Computed values

According to harmonic transition-state theory on optB88-vdW//rev-vdW-DF2, the SiH2I* → SiHI* + H* step on the Si-terminated PtSi(011) slab (axes b < a < c) (remark: the same calculation in rev-vdW-DF2 missed its lab check on barriers) has a decadic logarithm of the forward rate coefficient in s⁻¹ at 200 °C of 6.6, a decadic logarithm of the forward rate coefficient in s⁻¹ at 300 °C of 7.6, a decadic logarithm of the forward rate coefficient in s⁻¹ at 400 °C of 8.3 and a common logarithm of the rate constant of the back reaction in s⁻¹ per site, at 300 °C and unit coverages of 5.4.
According to harmonic transition-state theory on r²SCAN+rVV10//rev-vdW-DF2, the reaction SiCl3N(C(CH3)(NCH3))(CH3)* → SiCl2N(C(CH3)(NCH3))(CH3)* + Cl* on Si-terminated CoSi2(111) (remark: the same calculation in rev-vdW-DF2 missed its lab check on barriers; a lower, chelated state may have been missed; the saddle is mainly another motion than the bond's breaking) has a decadic logarithm of the forward rate coefficient in s⁻¹ at 200 °C of 3.1, a decadic logarithm of the forward rate coefficient in s⁻¹ at 300 °C of 4.9 and a decadic logarithm of the forward rate coefficient in s⁻¹ at 400 °C of 6.2.